Calculated properties

Task: estimate the PET-OMAD-S (machine-learned potential) result for a (110) slab of MgTaRuIr in F-43m (11.0 Å thick layer).
Answer: surface energy 2.35 J/m^2

Task: estimate the r2SCAN result for a (001) slab of Ta4NbC5 in I4/m (4.4 Å thick layer).
Answer: surface energy 1.80 J/m^2

Task: estimate the r2SCAN result for the (001) surface of LaAuZn2 in Cmcm (10.1 Å film).
Answer: surface energy 1.10 J/m^2

Task: estimate the HSE06 result for the (010) surface of Cs2Pb2STe2 in C2/m (7.9 Å film).
Answer: surface energy 0.15 J/m^2

Q: What does HSE06 give for the (010) surface of MgCdO2 in Pmmn (6.7 Å film)?
A: The surface energy is 0.67 J/m^2.

Q: What does PBEsol give for the (110) surface of Ca3Mg4Sc in P4/mmm (10.7 Å film)?
A: The surface energy is 0.73 J/m^2.

Q: What does optB88-vdW give for a (100) slab of TaNi5 in C2/m (15.2 Å thick layer) (remark: doubtful: it includes the strain energy of another functional's geometry)?
A: The surface energy is 2.76 J/m^2.

Q: What does PBEsol give for the (10-10) surface of ZrRh3Zn2 in P-3m1 (3.8 Å film)?
A: The surface energy is 2.17 J/m^2.

Q: What does r2SCAN give for the (110) surface of α-PbO2-type SnO2 in Pbcn (3.7 Å film)?
A: The surface energy is 1.31 J/m^2.

Task: estimate the r2SCAN result for a (100) slab of WCo3 in Pmmn (6.1 Å thick layer).
Answer: surface energy 2.77 J/m^2

Q: What does r2SCAN give for a (100) slab of BaAgSb in I4_1md (4.7 Å thick layer)?
A: The surface energy is 0.64 J/m^2.

Q: What does r2SCAN give for a (010) slab of CsAsH in C2/m (8.5 Å thick layer)?
A: The surface energy is 0.40 J/m^2.

Task: estimate the WC result for a (101) slab of Ta5W in P4/mmm (12.4 Å thick layer) (remark: doubtful: it includes the strain energy of another functional's geometry).
Answer: surface energy 3.27 J/m^2

Task: estimate the PBEsol result for a (100) slab of SrLaAgSe3 in P2_1/m (7.6 Å thick layer).
Answer: surface energy 0.71 J/m^2

Task: estimate the PBEsol result for a (001) slab of TiVSi4 in C2/m (21.2 Å thick layer).
Answer: surface energy 1.49 J/m^2

Q: What does PBEsol give for a (010) slab of FeCoPt2 in Cm (4.0 Å thick layer)?
A: The surface energy is 2.42 J/m^2.

Task: estimate the HSEsol result for a (10-11) slab of hexagonal close-packed Al (15.3 Å thick layer) (remark: doubtful: it includes the strain energy of another functional's geometry).
Answer: surface energy 0.98 J/m^2
In the lab, Al (Fm-3m) shows a mean surface energy of 1.08 J/m² (solid at melting point).

Q: What does r2SCAN give for a (010) slab of Ca2Cu2Ga in C2/c (8.3 Å thick layer)?
A: The surface energy is 0.92 J/m^2.

Q: What does HSE06 give for a (100) slab of SrRh2Ga2 in I4/mmm (8.6 Å thick layer) (remark: doubtful: it includes the strain energy of another functional's geometry)?
A: The surface energy is 1.39 J/m^2.

Q: What does r2SCAN give for a (11-20) slab of MnFe2Ni in P3m1 (7.3 Å thick layer)?
A: The surface energy is 1.77 J/m^2.

Task: estimate the HSE06 result for a (100) slab of CdZn4Te5 in I-4 (19.4 Å thick layer).
Answer: surface energy 0.54 J/m^2

Task: estimate the PBEsol result for a (11-20) slab of Ni2AgIn2 in P-3m1 (8.6 Å thick layer).
Answer: surface energy 1.15 J/m^2

Q: What does LDA give for a (100) slab of CaGa4 in I4/mmm (6.5 Å thick layer) (remark: doubtful: it includes the strain energy of another functional's geometry)?
A: The surface energy is 0.90 J/m^2.

Q: What does PBEsol give for the (110) surface of Au3Cu in Pmmm (6.1 Å film)?
A: The surface energy is 1.28 J/m^2.